PBE+D3(BJ) gives a sheet of MnBi2Te4 (two layers, parallel, Te over Bi) a largest local spin magnetic moment μ_spin of 4.168 μ_B and a bilayer binding energy of 0.392 J m⁻².